Computed values

Task: estimate the MACE-MPA-0 (machine-learned potential) result for PbSn3S4 (space group R-3m).
Answer: elastic stiffness coefficient c44 34.67 GPa, νH 0.323, isotropic aggregate VP 3.866 km s⁻¹, vt (polycrystal) 1.976 km s⁻¹ and θD from elastic constants 223.6 K

Q: What does GGA-PBEsol give for Sn2Fe3Mo3 (space group R-3m)?
A: The mass density is 9.842 g cm⁻³, the average nearest-neighbor distance is 2.589 Å, the lattice parameter a is 4.364 Å, the unit-cell parameter c is 21.26 Å and the average nearest-neighbor distance at the 14-coordinate Sn site is 2.855 Å.

Task: estimate the PBE+U result for GaFeRbF6 (space group Imma).
Answer: formation energy -2.91 eV atom⁻¹

Q: What does GW (G₀W₀@PBE) give for B1 yttrium mononitride (+0.8% [110] uniaxial strain)?
A: The calculated energy band gap is 0.51 eV.
Experimentally, unstrained YN (Fm-3m) has a band gap of 1.5 eV.